Compound, System, Theory, Remark, Electronic contribution to the mean static polarizability [Å³]
gaseous SbMe2(NEtMe), name: (ethylmethylamido)dimethylantimony, ωB97M-V without VV10//ωB97X-D3(BJ), not checked against measurements, 17.3
gaseous SbH(tBu)2, name: bis(tert-butyl)hydridoantimony, ωB97M-V without VV10//ωB97X-D3(BJ), not checked against measurements, 21.9
gaseous W(PF3)4, name: tetrakis(trifluorophosphine)tungsten, ωB97M-V without VV10//ωB97X-D3(BJ), not checked against measurements, 21.0